Formula & Space group & Theory & Remark & ω_max(Γ) [1/cm] \\
\hline
Zr₃CN & R3c & PET-OMat-S (machine-learned potential) & without LO-TO splitting & 554 \\